{"formula": "HfTaMnRu", "sg": "P4mm", "xc": "r²SCAN", "imaginary part of the dielectric constant due to interband transitions at 3 eV": 28, "imaginary part of the dielectric constant due to interband transitions at 5 eV": 14}
{"formula": "orthorhombic Y6Mg5Sb", "sg": "Cmmm, No. 65", "xc": "r²SCAN", "avg. Bader charge (Y) [e]": 1.06, "avg. Bader charge (Mg) [e]": -0.82, "avg. Bader charge (Sb) [e]": -2.27}
{"formula": "Ni2InSn", "sg": "Pmmn", "xc": "r²SCAN", "worst-axis ρ_0λ [×10⁻¹⁶ Ω m²]": 14.4}
{"formula": "cubic Ho3Au3Sb4", "sg": "I-43d, No. 220", "xc": "r²SCAN", "d_NN(Au–Sb) [Å]": 2.77, "d_NN(Ho–Au) [Å]": 3.02}
{"formula": "monoclinic RbHTeOF4", "sg": "C2/c, No. 15", "xc": "r²SCAN + SOC", "spin splitting of the valence band [meV]": 0.00, "spin-splitting parameter α of the valence band [eV Å]": 0.00, "spin-orbit-induced spin splitting in the conduction band [meV]": 0.00, "conduction-band spin-splitting coefficient α [eV Å]": 0.00}
{"formula": "monoclinic Pm2TbHoN4", "sg": "P2/m, No. 10", "xc": "r²SCAN", "m_h* along b [m₀]": 0.46, "hole mass 3° off the a-axis [m₀]": 0.48, "effective hole mass along a direction tilted 3° from the normal to the a–b plane [m₀]": 0.50}
{"formula": "SrBi3Ru4O14", "sg": "C2", "xc": "r²SCAN", "N(E_F) with SOC [per eV per atom]": 0.20}
{"formula": "tetragonal CrRh4Pt4", "sg": "I4/mmm, No. 139", "xc": "r²SCAN", "N(E_F) with SOC [per eV per atom]": 1.06, "cohesive energy including spin-orbit coupling [eV/atom]": 5.16}